First-principles data

rev-vdW-DF2 gives orthorhombic Y2ZrP3 (Fmmm) a DOS near E_F (about ±0.4 eV) of 0.280 states/eV per atom.

HSE06 predicts that tetragonal Hg2GeSiSb4 (I-4) has a formation energy of 0.06 eV per atom.

r2SCAN predicts that rhombohedral CdZr2N (R-3m) (same cell size and shape as MgZr2N) has an intrinsic resistivity at 300 K of 39.4 micro-ohm cm.

PBEsol predicts that Cs2CaZn2Se3S (Cm) (remark: without LO-TO splitting) has a highest phonon wavenumber at q = 0 (without LO–TO splitting) of 252 cm-1.

rVV10 gives Cu2SbNS8 (C2) a K_0 of 22 GPa.

PBEsol gives CsYS2O8 (P-3m1) a lowest zone-center optical phonon frequency (negative if imaginary) of -46.62 cm-1, an average high-frequency dielectric constant of 2.453, a direction-averaged n(0) of 1.566 and a birefringence Δn (n_e − n_o) of -0.024.

In the lab, InSe (γ, R3m) at ambient pressure shows a thermal conductivity of 0.76 W/(m K) (along c), a thermal conductivity of 8.5 W/(m K) (in the basal plane) and a thermal conductivity of 1.74 W/(m K) (along c). r2SCAN+D3(BJ) gives gamma-InSe (2 GPa) a lowest zone-center optical phonon frequency (negative if imaginary) of 42.25 cm-1, an orientation-averaged phonon thermal conductivity at 300 K of 7.863 W m-1 K-1, a κ_L (⊥ c, 300 K) of 10.21 W m-1 K-1, a c-axis phonon thermal conductivity κ_ph at T = 300 K of 3.163 W m-1 K-1 and a lattice thermal conductivity (κ_xx + κ_yy + κ_zz)/3 at 300 K with one isotope per element of 8.022 W m-1 K-1.

BEEF-vdW gives Zr2InC (R3m) a DOS near E_F (about ±0.2 eV) of 0.300 states/eV per atom and an average Fermi velocity of 5.161 10⁵ m/s.

r2SCAN predicts that tetragonal Tl2HgSiSe4 (I-42m) (under +1.2% shear between [110] and [001]) has a calculated E_gap of 1.22 eV.

SOGGA11 predicts that tetragonal In2GaAsSb2 (P-4m2) has a formation energy of -0.02 eV per atom.

r2SCAN predicts that MnRhCoSi (F-43m) has a magnetization M of 1.25 μB/atom.

r2SCAN predicts that tetragonal Au2AgIn2Sn (P-4m2) has a volume of 23.1 A^3/atom.

HSE06 predicts that hexagonal NbNi6Al (P-6m2) has a calculated E_gap of 0.00 eV.

HSE06 gives MnCo2In (Fm-3m) (remark: doubtful) a lowest zone-center optical phonon frequency (negative if imaginary) of 164.2 cm-1.

PBEsol predicts that orthorhombic InGa2N2As (Imm2) ((001) in-plane biaxial strain of +1.5%) has a DOS near E_F (about ±0.2 eV) of 0.142 states/eV per atom, an E(ε) − E(0) of 2.878 meV atom⁻¹ and a mean biaxial stress (tension positive) of 1.852 GPa.

r2SCAN+rVV10 gives trigonal Ti5S2Se6Te2 (P3m1) (ε_biax = +2% in the (0001) plane, all other strains zero) a lowest zone-center optical phonon frequency (negative if imaginary) of 14.39 cm-1.